α-cristobalite SiO2(101) with 4.9 single silanols per nm², band of the Si-O stretch of OH bonded to Ru and Si (mixed with the bend of CH bonded to two C and Ru; one mode per cell) at the reacting site after the step O-H* + RuCp2 → O-Ru(C5H5)* + CpH, 1.6 nm² cell by rev-vdW-DF2 (remark: not checked against measurements; the product may have lower forms) -> infrared intensity (per cell, field normal to the surface) 16 km/mol
amorphous indium gallium zinc oxide with an atomic ratio of In:Ga:Zn = 1:4:1, O atom (neighbours Ga at 1.90 Å (which has 4 O), Ga at 1.99 Å (5 O), In at 2.14 Å (6 O), In at 2.60 Å (5 O); 2.51 Å from the defect) at an O vacancy (charge 0; the missing O was bonded to 1 In and 2 Ga; nearest metals Ga at 1.3 Å, In at 1.9 Å, Ga at 2.0 Å, Zn at 3.3 Å and Ga at 3.4 Å) by r2SCAN with half a core hole (remark: such values missed their lab check; a learned potential made the glass) -> shift of the onset of the O K-edge absorption (relative to the same atom without the defect) -0.69 eV, shift of the centroid of the O K-edge absorption (relative to the same atom without the defect) -0.22 eV
H_i defect in amorphous In-Ga-Sn oxide, cation ratio In:Ga:Sn = 4:1:1 by hybrid DFT (HSE06) (remark: a learned potential made the glass; not checked against measurements; some of its traps are shallow in r2SCAN, and may ionise in a larger cell) -> standard deviation over sites of the energy as a hydroxyl beside two trapped electrons less that as a hydride (charge -1) 0.48 eV
monoclinic ZrO2 (space group P21/c), Au on Zr's site, net spin 1 μB at charge -4 and 0 μB at charge -5 by DD-r2SCAN (remark: it has rearranged away from the named sites; one charge is never the lowest (negative U); an unsure charge correction; the host also self-traps holes; such values missed their lab check) -> emission width at 0 K (hole capture at charge -5) 0.45 eV
the transition state for diffusion of H into the Si/Ti-terminated TiSi(210) surface, axes b < c < a, 1.0 H atoms/nm², between its most stable site up to 2.15 Å deep and that 2.15 to 4.3 Å deep by rev-vdW-DF2 -> vibrational frequency of H in the fixed host (lower of two modes across the path) 859 cm⁻¹, vibrational frequency of H in the fixed host (higher of two modes across the path) 2166 cm⁻¹
ZnTe (space group F-43m), P on Te's site, charge -1 by PBEsol (partly with r2SCAN force constants) + T-matrix (remark: not checked against measurements; the defect's scattering is probably a little low; a charged defect's resonance can depend on the cell's size) -> lowest resonant phonon-scattering frequency (sharp or broad, from the scattering phase shifts) 2.3 THz
amorphous In-Zn oxide (In:Zn = 1:2), O atom (bonded to 2 In and 2 Zn at 1.94 to 2.49 Å), defect-free, quenched sample 3 by r2SCAN with semicore states (remark: such values missed their lab check; a learned potential made the glass; the sign means little, as η is near 1) -> quadrupole coupling C_Q of ¹⁷O 1.33 MHz
a shorted capacitor of wurtzite Ga0.67Sc0.33N (0001) between Ta-ended TaC(111) electrodes, 8 cation planes thick, ordered alloy with zigzag chains of the rarer cation, rock-salt TaC strained to fit the film, abrupt single-domain model by r2SCAN+rVV10 (remark: this method missed its lab check; includes any change in the interface's bonding) -> change in the electron barrier on polarization switching (pointing away from the electrode minus toward it) 0.81 eV, effective screening length 0.033 Å
N-site-doped AlN (P63mc, [As]/([As]+[N]) = 2.78%, N_As = 1.3×10²¹ cm⁻³), neutral dopants in a periodic supercell, undoped r2SCAN lattice parameters, without SOC by DFT (r2SCAN) (remark: not checked against measurements) -> dopant scattering potential for electrons (rms matrix element times cell volume, between states 0.63 Å⁻¹ apart and 0.80 eV from the band edge) 70 eV Å³
CoCl2(10-14) with one added CoCl2 unit, reaction Co(acac)2* → Co(acac)2(g) at the added Co atom (originally bonded to 4 Cl), 1.49 nm² cell by RPBE//r2SCAN+rVV10 (remark: not checked against measurements; another spin state is close in energy; its electronic state is in doubt) -> desorption energy of the etch product -0.60 eV
GaAs, Mg_Ga-Se_As complex, charge 0, atom: Mg with 3 As at 2.53 Å and 1 Se at 2.59 Å, part of the defect by r2SCAN ΔSCF (remark: such values missed their lab check, which had only other elements; one k-point can split like atoms by about 0.3 eV; the frozen core may make Mg's shifts 10 to 20% too large) -> core-level Mg 2p binding-energy shift (relative to Mg on Ga's site at charge -1) 0.66 eV, initial-state part of the Mg 2p shift (relative to Mg on Ga's site at charge -1) 0.60 eV, final-state (screening) part of the Mg 2p shift (relative to Mg on Ga's site at charge -1) 0.06 eV
the aqueous cleavage of the Si-O bond of Si(OH)2F-OSiH3 (a cluster model of SiO2) by F⁻, no further explicit waters, etchant at 1 mol/L, associative path by PBE0-D3(BJ)/SMD//B3LYP-D4 (remark: this method missed its lab check; with so few waters the separated reactants lie too high, so the etchant seems too reactive) -> Gibbs energy of the reactant complex relative to the separated reactants (25 °C) -56.1 kJ/mol, Gibbs energy of the first transition state relative to the separated reactants (Si-F forms, 25 °C) -29.4 kJ/mol, Gibbs energy of the intermediate relative to the separated reactants (adduct, 25 °C) -75.5 kJ/mol, Gibbs energy of the second transition state relative to the separated reactants (Si-O breaks, 25 °C) -10.3 kJ/mol, Gibbs energy of the product complex relative to the separated reactants (25 °C) -46.3 kJ/mol
Ru diffusion along the coincidence interface of Cu(111) with Ru(0001), domain matching at 13:12 surface unit cells, 16.1° twist, Ru carrying strains of -2.7% and -2.7% by DFT-PBEsol (remark: the same calculation in r2SCAN missed its lab check; an idealized interface) -> activation energy including any defect formation (along [-101]) 1.86 eV, activation energy including any defect formation (along [1-21]) 1.86 eV, activation energy in the easiest direction minus the bulk's -0.70 eV, activation energy in the easiest direction minus the bulk's, plus the segregation energy -1.13 eV
Si3N4/Si(001), Si atom (bonded to 4 N at 1.72 Å; 2.3 Å from the defect's centre; 1.0 Å into the amorphous Si3N4 from the interface) at interstitial H (charge 0; spin moment 1 μB; 0.3 Å into the Si from the interface) in a stack by r2SCAN ΔSCF on HSE06 geometries (remark: atoms' shifts narrowly missed their lab check; one small model of the interface; the mean of any spin-split line; the H stays a proton, with its electrons on the stack's own atoms; the frozen core made Si's shifts 12% too large in test molecules; includes this model's interface dipole) -> core-level Si 2p binding-energy shift (relative to the mean line inside the Si without the defect) 2.09 eV
amorphous Ga-Zn-O with Ga:Zn = 5:1, Ga atom (bonded to 5 O; to 6 O without the defect; 3.38 Å from the defect) at an O vacancy holding one H (charge +1; as H on metal; the missing O was bonded to 3 Ga; nearest metals Ga at 1.7 Å, Ga at 1.8 Å, Ga at 2.6 Å, Ga at 3.3 Å and Ga at 3.4 Å) by DFT (r2SCAN) (remark: such values missed their lab check; a learned potential made the glass; includes a lasting rearrangement of the glass) -> quadrupole coupling C_Q of ⁷¹Ga 24.2 MHz, field-gradient asymmetry η 0.74
the reaction MoCp2Cl2* + O* → Mo(cyclo[CCHCHCHCH])CpCl2* + OH* on Mo(110) precovered with 9.1 O per nm², 1.75 nm² cell by harmonic transition-state theory on r2SCAN+rVV10//rev-vdW-DF2 (remark: the same calculation in rev-vdW-DF2 missed its lab check on clean surfaces' barriers; the barrier may be far too high, as the path may not begin at the reactant's lowest pose; may be too fast, as any rise to the separated fragments isn't counted) -> log10 of the forward rate constant in s⁻¹ (200 °C, per site at unit coverages) -1.8, log10 of the forward rate constant in s⁻¹ (300 °C, per site at unit coverages) 0.8, log10 of the forward rate constant in s⁻¹ (400 °C, per site at unit coverages) 2.7
amorphous In2O3, In atom (bonded to 6 O; 2.26 Å from the defect) at an O vacancy (charge +2; the missing O was bonded to 3 In; nearest metals In at 2.2 Å, In at 2.3 Å, In at 2.4 Å, In at 3.1 Å and In at 3.2 Å) by LAK on r2SCAN geometries (remark: such values missed their lab check, which had only other elements; a learned potential made the glass) -> quadrupole coupling C_Q of ¹¹⁵In 189 MHz
α-Al2O3 (space group R-3c, rhombohedral), Li_Al defect, charge -1, spin 1/2, about C1 symmetry, nucleus: O with 4 Al at 1.87 to 2.01 Å, 2.49 Å from the atom with the most spin by r2SCAN on HSE06 geometries (remark: in a test radical the isotropic part was over 25% off the all-electron value) -> isotropic ¹⁷O hyperfine coupling a -22.0 MHz, axial ¹⁷O hyperfine coupling b (A∥ = a + 2b) -22.5 MHz
gas-phase ion-pair formation e⁻ + Nb(OMe)3 → Nb(OMe)2⁺ + OCH3⁻ + e⁻ by CCSD(T)//ωB97X-D3(BJ) (remark: not checked against measurements) -> thermochemical threshold energy at 0 K 9.53 eV
Zr4Al3 (space group P6/mmm, hexagonal), disorder due to antisite defects, degree of long-range order η = 0.01, 1 for perfect order, 0 for a random alloy by r2SCAN on PBEsol geometries (remark: the lattice partly rebuilt itself on relaxing; a cell changed shape, which a film might not allow) -> density of states at the Fermi level 0.75 states/(eV atom), energy above the perfect crystal 0.264 eV/atom
amorphous In-Zn-O with In:Zn = 1:1, O atom (of a hydroxyl; neighbours Zn at 1.98 Å (which has 4 O), In at 2.15 Å (5 O), Zn at 2.20 Å (4 O); H at 1.004 Å; 1.0 Å from the defect) at interstitial H (charge +1; as a hydroxyl; nearest metals Zn at 2.5 Å, Zn at 2.5 Å, In at 2.6 Å, Zn at 2.9 Å and Zn at 2.9 Å) by LAK with a full core hole on r2SCAN geometries (remark: such values missed their lab check; a learned potential made the glass) -> shift of the onset of the O K-edge absorption (relative to the same atom without the defect) 2.37 eV, shift of the centroid of the O K-edge absorption (relative to the same atom without the defect) 0.93 eV
clean Ru(0001) surface, band of the skeletal bend at C bonded to O and Ru (mixed with the skeletal bend at Ru bonded to C and 9 Ru; 2 modes per cell) at the reacting site after the step Ni(CO)4 → Ni(CO)3* + CO*, 1.0 nm² surface cell by rev-vdW-DF2 (remark: such values missed their lab check in r2SCAN+rVV10; the product may have lower forms) -> harmonic wavenumber (intensity-weighted mean) 409 cm-1
oxygen interstitial near the interface between monoclinic HfO2(001) and amorphous SiO2, 2.1 Å into the monoclinic HfO2 from interface 1, bonded to 1 O at charge +2, bonded to 1 Hf + 2 Si at charge -2 by DFT (r2SCAN) (remark: one site in one model; a metastable level in HSE06; includes a wider rearrangement of the stack; the defect moves or rebonds away from this site; not converged with the cell's size; its depth differs with its charge; the same calculation in HSE06 missed its lab check) -> transition level above valence band of monoclinic HfO2 (+1/0) 0.34 eV
reaction Si(CH3)3(OCH(CH2N(CH3)2)(CH3))* → Si(CH3)2(OCH(CH2N(CH3)2)(CH3))* + CH3* on Ni(111) by optB88-vdW//rev-vdW-DF2 (remark: not checked against measurements) -> reaction energy (each species adsorbed separately) -0.32 eV
gaseous Co(OMe)2, name: dimethoxocobalt by binary-encounter-Bethe (BEB) theory on G0W0 levels//ωB97X-D3(BJ) (remark: not checked against measurements) -> peak total electron-impact ionization cross section 13.5 Å², electron energy at the peak of the ionization cross section 90 eV
CH3 adsorbed on the silicon-terminated (112) face of tetragonal MoSi2 already covered with 8.1 chlorine atoms per square nanometer, supercell area of 1.24 nm² by RPBE//rev-vdW-DF2 (remark: the same calculation in rev-vdW-DF2 missed its lab check on clean surfaces; the surface itself rearranges; the layer rearranges into a higher form than its reference, and a lower one may exist; the layer has a lower arrangement that the search missed; may include a further rebuilding of the surface) -> adsorption energy (negative if bound) -1.31 eV, change in adsorption energy from the clean surface (positive if weaker) 1.17 eV
silicon (100)-(2×1) with a single fluorine on each dimer atom, etch step F(g) → F (on its neighbour Si), with the surface's Si-Si parted (the first reaction of F• near the C-Si back bond of (*Si)2CF2; once the site has reacted with 1 F2; C in place of the reacting Si atom), 1.18 nm² supercell by r2SCAN+rVV10 (remark: the path was followed in a higher electronic state) -> zero-point correction to the reaction energy (from the separated reactants to the product) 0.05 eV
amorphous In-Zn-O with In:Zn = 1:3, In atom (bonded to 4 O; 2.50 Å from the defect) at interstitial H (charge -1; as H on metal; nearest metals Zn at 1.7 Å, In at 1.9 Å, Zn at 2.2 Å, In at 2.5 Å and Zn at 2.9 Å) by HSE06 on r2SCAN geometries (remark: such values missed their lab check, which had only other elements; a learned potential made the glass; usually not the lowest form at this charge) -> quadrupole coupling C_Q of ¹¹⁵In 290 MHz
heavily Mg-doped 4H-SiC (P6_3mc) with 2.78% substitution on the Si sublattice (1.3×10²¹ cm⁻³), ordered array of neutral impurities on quasi-cubic (k) sites, 4 nearest-neighbor C, pure host's r2SCAN lattice, local symmetry 3m, spin-orbit coupling neglected by HSE06 on r2SCAN geometries (remark: not checked against measurements; another form is close in energy, and other methods may prefer it; the valence band edge is ill-defined) -> theoretical mean energy of the third-lowest minority-spin impurity band in the gap (above the valence band edge) 1.12 eV, theoretical bottom of the third-lowest minority-spin impurity band in the gap (above the valence band edge) 1.09 eV, theoretical top of the third-lowest minority-spin impurity band in the gap (above the valence band edge) 1.21 eV, filling of the third-lowest minority-spin impurity band in the gap 0.0 %, share on Mg of the third-lowest minority-spin impurity band in the gap 6 %, share on Mg's neighbors of the third-lowest minority-spin impurity band in the gap 48 %
non-crystalline InGaZnO4, reaction Ga-O + NH3 → Ga-NH2 + H-O of one molecule with one Ga-O bond, for cleavage of one typical Ga–O bond of length 1.84 Å, Ga center bound to 4 O, departing O bound to 2 Ga and 1 Zn, angles at O of 111° and 113° to the bond by r2SCAN+rVV10 (remark: a learned potential made the glass; other bonds change too) -> zero-point correction to the energy of the molecule beside the bond before it reacts (relative to the free gas and the empty glass) 0.16 eV
amorphous In-Ga-Zn oxide (In:Ga:Zn = 3:2:1), O atom (of a hydroxyl; neighbours Ga at 1.90 Å (which has 4 O), In at 2.21 Å (6 O); H at 0.976 Å; 0.98 Å from the defect) at interstitial H (charge +1; as a hydroxyl; nearest metals Ga at 2.4 Å, Ga at 2.7 Å, In at 2.8 Å, Ga at 3.1 Å and Ga at 3.4 Å) by r2SCAN with half a core hole (remark: such values missed their lab check; a learned potential made the glass) -> shift of the onset of the O K-edge absorption (relative to the same atom without the defect) 1.90 eV, shift of the centroid of the O K-edge absorption (relative to the same atom without the defect) 1.03 eV
CH3C(O)2CHC(CH2)O on the (100) surface of rhodium by rev-vdW-DF2 (remark: this method missed its lab check) -> formation energy (against CH4(g), H2O(g) and H2(g)) 4.51 eV